{"formula": "LaYAl₂", "sg": "Fm-3m, No. 225", "case": "neutral interstitial boron atom, 32-site supercell, all Δμ = 0 relative to the elemental phases", "xc": "HSE06", "remark": "doubtful: it includes the strain energy of another functional's geometry", "formation energy [eV]": 1.01}
{"formula": "CaPdIn₂(001) surface", "sg": "Cmcm, No. 63", "case": "3.9 Å thick", "xc": "r2SCAN+SOC", "remark": "doubtful: it includes the strain energy of another functional's geometry", "surface energy [J/m2]": 1.12}